Computed values

* EuBr3·6H2O (P2/c): r2SCAN+rVV10 opposite-spin valence band edge below the VBM 0.07 eV, E_CBM(opposite spin) − E_CBM 3.98 eV
* TbAuAl (Pnma): DFT (r2SCAN) 5d orbital population per Tb atom (occupied states) 2.2, occupied Tb 5d band center relative to the Fermi level -2.48 eV, 5d orbital population per Au atom (occupied states) 9.5, occupied Au 5d band center relative to the Fermi level -5.42 eV, 3p orbital population per Al atom (occupied states) 2.5, occupied Al 3p band center relative to the Fermi level -2.66 eV